DFT results

InGaZnO4 (amorphous), O atom (bonded to 2 In, 1 Ga and 1 Zn at 1.97 to 2.54 Å), quenched, defect-free, sample ID 5 by DFT (r2SCAN) (remark: such values missed their lab check; a learned potential made the glass) => oxygen-17 quadrupolar coupling C_Q 1.72 MHz, η_Q 0.84